[r²SCAN+SOC] K3La3S3Te2Se (Cm, No. 8): calculated band gap = 2.11 eV
[DFT-r2SCAN] Cd2Zn2SeTe3 (Cm, No. 8): lowest optical phonon at the zone centre (negative if imaginary) = 32.38 cm⁻¹
[DFT-HSE06] ZnSnBi2 (I-42d, No. 122), uniaxially strained by -1.5% along [001]: volume = 34.7 Å³ per atom
[PET-OMat-S (machine-learned potential)] HfGaSi (Imma, No. 74) (remark: without LO-TO splitting): highest zone-center phonon frequency = 362 cm⁻¹
[rVV10] NbMoSe2Te2 (P3m1, No. 156): spin polarisation near the Fermi level = -10.86 %, largest spin moment on one atom = 0.384 μB
[DFT-PBEsol] tetragonal Mn3Ga: net magnetic moment = 0.40 μB per atom [experiment: saturation moment per atom = 0.1 μB (D0_22)]
[DFT-r2SCAN] Sr4ZrPb3O12 (P-1, No. 2), +1.6% biaxial strain parallel to (010): lowest optical phonon at the zone centre (negative if imaginary) = 71.69 cm⁻¹, mean electronic relative permittivity = 5.157, long-wavelength refractive index (mean over directions) = 2.271
[DFT-r2SCAN] Ti4Ta4SiGe3 (Amm2, No. 38), +2.4% biaxial strain parallel to (100) (remark: without LO-TO splitting): highest zone-center phonon frequency = 338 cm⁻¹
[PET-OMAD-S (machine-learned potential)] Ti2NbN3 (I4/mmm): shear modulus (Hill average) = 145.6 GPa, Young's modulus (Hill average) = 367.7 GPa, elastic constant C11 = 443.8 GPa, elastic constant C12 = 231.9 GPa, elastic constant C13 = 99.27 GPa, elastic constant C33 = 581.2 GPa
[DFT-r2SCAN] Sc2RuMg (P4/mmm), at 1.5 GPa (remark: without LO-TO splitting): highest zone-center phonon frequency = 290 cm⁻¹
[MGGAC] MgCd4Se5 (I-4m2, No. 119): mean electron effective mass = 0.18 electron masses
[SevenNet-0 (machine-learned potential)] TiMo3CN (Imm2, No. 44) (remark: without LO-TO splitting): highest zone-center phonon frequency = 585 cm⁻¹
[HISS] ScAlWO6 (P312, No. 149): calculated smallest direct gap = 5.090 eV
[HSE06+D3(BJ)] Sc3VO4Br4 (Fmm2, No. 42): largest spin moment on one atom = 1.873 μB
[AM05] SnGe4O9 (C2, No. 5): mean electronic relative permittivity = 3.912, long-wavelength refractive index (mean over directions) = 1.978
[WC] LaFe2Ge2 (I4/mmm): density of states within about 0.2 eV of the Fermi level = 0.789 states/eV per atom